Ni2GaBi (space group Pmn21), (100) surface, 6.1 Å film by DFT-PBE (remark: doubtful: the k-mesh, or the interpolation on it, may be too coarse) -> N(E) within ~0.2 eV of EF 0.722 states/eV per atom
TaW, slab cut parallel to the (100) plane, about 11 Å thick, with Ru for the outermost W by DFT-PBE -> N(E) within ~0.2 eV of EF 0.856 states/eV per atom
niobium-tin (Nb₃Sn), slab cut parallel to the (111) plane, about 7 Å thick, with Au for the outermost Sn by DFT-PBE (remark: doubtful) -> N(E) within ~0.2 eV of EF 1.266 states/eV per atom
TiNiGe₂ (space group Pmn2₁, orthorhombic), (100) slab, 7.7 Å film by DFT-PBE -> N(E) within ~0.2 eV of EF 0.595 states/eV per atom
LiAg₂Cd (space group Fm3̄m, cubic), (110) slab, 6.9 Å film by DFT-r2SCAN (remark: doubtful) -> N(E) within ~0.2 eV of EF 0.356 states/eV per atom
dicalcium nitride (Ca₂N) (space group R3̄m, rhombohedral) by DFT-r2SCAN -> N(E) within ~0.2 eV of EF 0.267 states/eV per atom, mean magnitude of the group velocity on the Fermi surface 5.173 10⁵ m/s
PdPt, slab cut parallel to the (101) plane, about 11 Å thick ({111} on the underlying cubic axes) by DFT-PBE -> N(E) within ~0.2 eV of EF 1.997 states/eV per atom
BaCoNiAs₂ (space group I4̄m2, tetragonal) by DFT (LDA) -> N(E) within ~0.2 eV of EF 1.005 states/eV per atom, spin polarization near EF -13.13 %, maximum spin magnetic moment on a single atom 0.383 μ_B
Al₂AsN (space group Cm, monoclinic) by DFT (LDA) -> N(E) within ~0.2 eV of EF 0.039 states/eV per atom
Ti₄CS (space group I4̄m2, tetragonal) by RPBE -> N(E) within ~0.2 eV of EF 0.555 states/eV per atom
Nb₅Te₄ (space group I4/m, tetragonal), (001) slab, 7.3 Å film by DFT (LDA) -> N(E) within ~0.2 eV of EF 0.630 states/eV per atom
CsCl-type cobalt aluminide, (110) slab, 9.9 Å film by WC -> N(E) within ~0.2 eV of EF 0.555 states/eV per atom